PBE gives ordered GaP0.4As0.6 (I-4m2) a mean atomic volume of 23 Å³/atom. PBE gives KMoIn2F6 (Fm-3m) a mean atomic volume of 19 Å³/atom.